Simulation summary

Task: estimate the MACE-MPA-0 (machine-learned potential) result for Hg3CdSe2Te2 (Pm, No. 6) (-3.6% biaxial strain in the (001) plane).
Answer: atomic volume 32 Å³/atom

Q: What does PBE give for AlSc2YN4 (I-4m2, No. 119)?
A: The me* is 0.22 m₀.

Task: estimate the PBE result for Pb6S5Se (P-3m1, No. 164).
Answer: atomic volume 28 Å³/atom

Task: estimate the PBE result for HfWNbC3 (P-3m1) (at 15 GPa).
Answer: density of states N(E) averaged over approximately EF ± 0.4 eV 0.335 states/eV per atom

Q: What does r2SCAN give for Ti4CoNiCu2 (P4mm) (+3.6% biaxial strain in the (110) plane)?
A: The density of states N(E) averaged over approximately EF ± 0.2 eV is 0.761 states/eV per atom, the near-EF spin polarization is -16.46 % and the largest atomic spin magnetic moment is 1.573 μ_B.

Q: What does PBE give for AlNaK2F6 (Fm-3m, No. 225) (-0.75% biaxial strain in the (111) plane)?
A: The low-frequency dielectric constant is 7.

Task: estimate the HSE06@PBE result for AlGa2PAs2 (C2, No. 5) (+0.75% biaxial strain in the (001) plane).
Answer: theoretical band gap 2.0 eV

Task: estimate the revPBE result for Zn3CdMg2O6 (Cm, No. 8) (remark: doubtful).
Answer: direction-averaged hole mass mh (harmonic mean) 0.768 m₀